Simulation summary

We ran G0W0's levels and their symmetry (from r²SCAN, with HSE06's spin-orbit coupling) on rock-salt germanium(II) telluride (start: r²SCAN) and found that its class margin from G₀W₀ quasiparticle energies is 0.23 eV and its signed inversion gap at the G0W0 level (negative when bands are inverted) is 0.23 eV.
When hexagonal magnesium platinum germanide (MgPt$_2$Ge) (P6$_3$/mmc) (start: HSE06) is calculated with G₀W₀@HSE06 with spin-orbit coupling, the class margin from G₀W₀ quasiparticle energies is 0.07 eV.
When cubic intermetallic Pd$_2$AgBi (Fm-3m) is calculated with G₀W₀@HSE06 with spin-orbit coupling, the class margin from G₀W₀ quasiparticle energies is 0.97 eV.
We ran G₀W₀@HSE06 with spin-orbit coupling on In2SnTe (I-42d) (start: HSE06) and found that its class margin from G₀W₀ quasiparticle energies is 0.17 eV and its signed inversion gap at the G0W0 level (negative when bands are inverted) is 0.17 eV.
We ran G0W0's levels and their symmetry (from r²SCAN, with HSE06's spin-orbit coupling) on TaSe (R-3m) (start: r²SCAN) and found that its class margin from G₀W₀ quasiparticle energies is 0.02 eV.
We ran G0W0's levels and their symmetry (from r²SCAN, with HSE06's spin-orbit coupling) on orthorhombic iron diarsenide (Pnnm) (start: r²SCAN) and found that its class margin from G₀W₀ quasiparticle energies is 1.48 eV and its signed inversion gap at the G0W0 level (negative when bands are inverted) is 1.48 eV.